Computed values

Compound  Space group  Case  Functional  Remark  Result
Sb diffusion along the (11-22)[1-100] symmetric tilt grain boundary in hcp Ru  -  -  RPBE  the same calculation in r2SCAN missed its lab check  segregation energy from the Ru lattice interior, most stable bulk site as reference (negative = stable segregation) -0.50 eV
α-cristobalite SiO2(101) with a single-silanol density of 4.9 nm⁻²  -  reaction O-Si(OMe)3* + H2O → O-Si(OH)(OMe)2* + MeOH (co-reactant's ligand exchange; following O-H* + Si(OMe)4 → O-Si(OMe)3* + MeOH; the grafted Si is bonded to one O of the surface), 1.63 nm² cell  HSE06-D3(BJ)//r2SCAN+rVV10 with a ωB97M-V cluster correction  r2SCAN+rVV10 missed its lab check on barriers; a higher saddle may lie on the way  activation energy from the adsorbed state 1.42 eV; barrier height measured from the separated reactants 0.67 eV; back-reaction barrier from the surface-bound products 1.09 eV
bare (10-10) surface of GaN  -  band of the antisymmetric Ga-N stretch of N bonded to three Ga and Si (the higher in wavenumber of 2 such; one mode per cell) at the reacting site after the step SiMe3(NMe2) → SiMe3* + NMe2*, 1.0 nm² cell  r2SCAN+rVV10  the product may have lower forms  vibrational frequency in the harmonic approximation 595 1/cm
reaction Cu(hfac)(cod)* → Cu(CF3C(O)CC(CF3)O)(cod)* + H* on Al-terminated θ-CuAl2(001) precovered with 1.6 CH3CH(CH2)CH3 per nm²  -  1.83 nm² cell, cod: 1,5-cyclooctadiene, hfac: hexafluoroacetylacetonate  rev-vdW-DF2  the layer has a lower arrangement that the search missed; the layer rearranges into a lower form than its reference  C-H bond length in the transition state (breaking bond) 1.78 Å; imaginary frequency of the transition state (magnitude, rigid slab) 947 1/cm; Bader charge on the adsorbate in the transition state (net) -3.60 e; zero-point energy correction to the forward activation energy -0.24 eV
adsorbed (CH3)2NNH2 on the rhodium (111) surface already bearing 1.9 methylcyclopentadienyl groups per square nanometer  -  1.57 nm² cell  rev-vdW-DF2  this method missed its lab check on clean surfaces  adsorption energy E_ads (negative = bound) -1.24 eV
ordered Hf0.5Zr0.5O2  Pc, no. 7  complex formed by tantalum substituting for hafnium and yttrium substituting for hafnium, polar orthorhombic phase, Hf and Zr in alternate (001) planes, charge +1, spin 1/2, about C1 symmetry  r2SCAN on HSE06 geometries  a lower, rearranged state exists  summed spin population Σρ(Hf) -0.03 electrons; summed spin population Σρ(O) 1.04 electrons; summed spin population Σρ(Ta) 0.00 electrons; summed spin population Σρ(Y) 0.00 electrons; summed spin population Σρ(Zr) -0.02 electrons
bare Pd(111)  -  Si atom (in Cl3Si; bonded to 3 Cl, and to 3 Pd of the surface) of reacted SiHCl3 (split into Cl3Si (on Pd) and H (on Pd)), coverage 0.95 per nm²  PBEsol ΔSCF on r2SCAN+rVV10 geometries  not checked against measurements; other products may be lower  EB(Si 2p3/2) + φ(adsorbate-free surface) − EB(Si 2p3/2 of gaseous SiHCl3, site bonded to H and 3 Cl) -2.94 eV
thermal ALD of TiSi2 on Si/Ti-terminated C54-TiSi2(131) (axes a < b < c) from Ti(CH3)Cl3, then Si2Cl6, then H2  -  doses: 10 Pa for 2 s then 100 Pa for 10 s then 100 Pa for 10 s, with 5 s purges  a mean-field microkinetic model on RPBE//rev-vdW-DF2 (worse than guessing on published processes)  this model missed its lab check; depends on steps whose barriers are unknown; growth from the precursor alone may be false; the model has no sink for the precursor's carbon, so any that stays limits growth; saturation is unsure, as dense layers rebuild the surface; no growth of TiSi2, with solid C favoured; that may be false, as this functional puts deposition too far uphill  net growth per cycle (GPC) of Si at 100 °C 0.00 atoms/nm²; net growth per cycle (GPC) of Ti at 100 °C 0.00 atoms/nm²
amorphous In2O3 (a-In2O3)  -  H atom (neighbours In at 1.89 Å (which has 5 O), In at 2.13 Å (4 O); nearest O at 2.49 and 2.53 Å; H at 1.60 Å) at two interstitial H from a split H2 (charge 0; as one H on metal and a hydroxyl; the metals nearest to either H are In at 1.9 Å, In at 2.1 Å, In at 2.6 Å, In at 2.6 Å and In at 3.1 Å)  r2SCAN  such values missed their lab check, which had only other elements; a learned potential made the glass; includes a lasting rearrangement of the glass; the sign means little, as η is near 1  ²H C_Q -0.029 MHz; EFG tensor asymmetry 0.95
SiH3 adsorbed on Mo(321) precovered with 6.3 Br per nm²  -  1.11 nm² cell  rev-vdW-DF2  the layer rearranges into a higher form than its reference, and a lower one may exist  minimum adsorbate–surface Si–Mo distance 2.52 Å; minimum adsorbate–surface H–Mo distance 1.85 Å; longest silicon-hydrogen bond length in the adsorbate 1.69 Å
Si diffusion into the Al-terminated Al3Ti(110) surface  -  1.4 Si atoms/nm², from its most stable site on the surface to that up to 2.15 Å deep  r2SCAN+rVV10 + harmonic transition-state theory on rescaled rev-vdW-DF2 geometries and vibrations  not checked against measurements; metastable, as a structure with a displaced host atom lies lower; a lower minimum on the outer side makes the barrier from there higher; the saddle leads to a state with a displaced host atom  log₁₀ k (T = 200 °C, k in s⁻¹) -5.9; log₁₀ k (T = 300 °C, k in s⁻¹) -2.7; log₁₀ k (T = 400 °C, k in s⁻¹) -0.5
H2O2/Si(111):Cl, with each top-layer Si bonded to a single Cl  -  coverage 0.87 per nm², intact  r2SCAN+rVV10  at best metastable, as a reacted form is lower in r2SCAN+rVV10  surface distortion energy 0.00 eV; molecular deformation energy on adsorption 0.00 eV; interaction energy of the deformed adsorbate and surface -0.21 eV; nonlocal correlation contribution to the adsorption energy (dispersion) -0.09 eV; adsorption-induced change in zero-point energy 0.02 eV; maximum adsorbate vibrational wavenumber (harmonic approximation) 3750 1/cm
indium phosphide (InP)  F-43m, no. 216  recoiling In atom, bonded to 4 P, 144-atom cell at 0 K, kicked along [0.34 0.92 -1], 49° from pointing at a bonded neighbour, on a line that passes 1.0 Å from the In atom 4.0 Å ahead, one trajectory after a recoil of 14.3 eV  RPBE on r2SCAN geometries  not checked against measurements  maximum potential energy along the trajectory relative to the perfect crystal 9.96 eV
rearranged bare m-HfO2 (001)  -  one impact of a neutral 25 eV Ar atom, incident along the normal, aimed at a point 0.1 Å from the highest Hf atom, on a line that passes 1.72 Å from O at the top and 0.10 Å from Hf 0.9 Å below the top, slab at 0 K, at the moment of the greatest force on the projectile  r2SCAN+rVV10 on r2SCAN geometries  not checked against measurements; one trajectory, not a mean  relative potential energy (reference: substrate at rest, projectile far from the surface) 20.13 eV
neutral loss of NH2 on electron ionization of gaseous WF5(NH2) (products: WF5⁺ + NH2 + 2 e⁻)  -  -  CCSD(T)//ωB97X-D3(BJ)  not checked against measurements  thermochemical threshold Eth(0 K) 12.49 eV
non-crystalline CaMgSi2O6  -  reaction Si-O + NH3 → Si-NH2 + H-O of one molecule with one Si-O bond, at one 1.62 Å bond picked for a low transition state, with the attacked Si bonded to 4 O, and the leaving O to 1 Si, 2 Mg and 1 Ca at angles of 77°, 96° and 147° to the bond  PBE0-D3(BJ) on r2SCAN+rVV10 geometries  a learned potential made the glass; the highest of 3 saddles; the attacked bond doesn't fully break  calculated band gap Eg at Γ for the transition structure 4.75 eV
amorphous Ga-Zn oxide (Ga:Zn = 2:1)  -  Ga atom (bonded to 4 O; 3.94 Å from the defect) at an O vacancy (charge 0; the missing O was bonded to 2 Ga and 1 Zn; nearest metals Zn at 1.3 Å, Ga at 1.6 Å, Ga at 2.8 Å, Ga at 3.2 Å and Ga at 3.5 Å)  HSE06 on r2SCAN geometries  such values missed their lab check; a learned potential made the glass; includes a lasting rearrangement of the glass  ⁷¹Ga quadrupolar coupling constant C_Q -23.7 MHz
3C-SiC (F-43m) at a substitutional S doping level of 7.6×10²⁰/cm³ (1.56% of Si sites)  -  periodic array of neutral dopants, at the undoped r2SCAN lattice, site symmetry -43m, no spin-orbit coupling  r2SCAN  not checked against measurements; another form is close in energy, and other methods may prefer it  Fermi energy measured from the bottom of the conduction band for rigid filling of the undoped host bands with as many electrons 0.643 eV; DOS at the Fermi level in the rigid-band approximation (undoped host, same electron density) 4e+21 per eV per cm³
copper (Cu)  Fm-3m, no. 225  free-standing 1.14 nm thick (110) film, 9 atomic layers, with 5.5 Cl atoms/nm² adsorbed in an ordered layer on the top face  r2SCAN  -  N(EF) per atom of the conductor 0.317 states/(eV atom)
monoclinic zirconia  P21/c, no. 14  complex formed by gallium substituting for zirconium and titanium substituting for zirconium, charge 0, spin 1/2, about C1 symmetry, nucleus: O with 1 Ga at 1.99 Å and 3 Zr at 2.22 to 2.40 Å, 2.59 Å from the atom with the most spin  PBEsol on HSE06 geometries  a lower, rearranged state exists  Fermi contact hyperfine coupling a_iso of ¹⁷O -5.88 MHz; anisotropic ¹⁷O hyperfine coupling constant b (A∥ = a + 2b) -11.4 MHz; ¹⁷O CQ -2.59 MHz; N↑ − N↓ in the atom's Voronoi cell 0.071 electrons
magnesium oxide (MgO)  -  complex formed by titanium substituting for magnesium and a vacancy on the oxygen sublattice, charge 0, spin 1, about C4v symmetry, nucleus: Mg with 5 O at 2.09 to 2.11 Å, 4.08 Å from the atom with the most spin  HSE06  the isotropic part lacks core polarization  isotropic part of the ²⁵Mg hyperfine tensor 4.43 MHz; b(²⁵Mg) = (A∥ − a)/2 0.18 MHz
P-4m2 phase of GaAlAs2 in which beryllium substitutes for 12.5% of the gallium atoms (1.4×10²¹ dopants per cm³)  -  ordered alloy, periodic array of neutral dopants, at the undoped r2SCAN lattice, no spin-orbit coupling  HSE06 on r2SCAN geometries  not checked against measurements  Fermi level position below the VBM in a rigid-band model of the undoped host with the same number of holes 0.292 eV; density of states at EF with the host bands unperturbed and EF shifted to give the same hole concentration 7.4e+21 per eV per cm³
non-crystalline In–Ga–Zn oxide with [In]:[Ga]:[Zn] = 1:2:1  -  O atom (of a hydroxyl; neighbours Ga at 1.95 Å (which has 5 O), Zn at 1.97 Å (4 O); H at 0.990 Å; 0.99 Å from the defect) at interstitial H (charge +1; as a hydroxyl; nearest metals Zn at 2.2 Å, Zn at 2.6 Å, Ga at 2.7 Å, Ga at 2.8 Å and In at 2.9 Å)  LAK ΔSCF on r2SCAN geometries  a learned potential made the glass; without the cell's charged background, about 0.2 eV higher per unit of positive charge  ΔEB(O 1s) with respect to the pristine-film O average 1.21 eV
GaSb (F-43m) with Sn on 3.12% of the Sb sites (5.5×10²⁰ cm⁻³)  -  periodic array of neutral dopants, at the undoped r2SCAN+rVV10 lattice, no spin-orbit coupling  LAK on r2SCAN geometries  the same calculation in HSE06 missed its lab check  optical band gap widening 0.430 eV; optical effective mass of the valence-band holes 0.323 m₀; Drude plasma frequency 1.53 eV